Simulation summary

ordered Rb0.5K1.5Se [P-4m2]
functional: r2SCAN meta-GGA
computed smallest direct gap: 2.436 eV

CdInGaTe4 [I-4]
functional: HSE06 hybrid DFT
computed smallest direct gap: 1.777 eV
hole mass (harmonic mean over directions): 0.267 m_e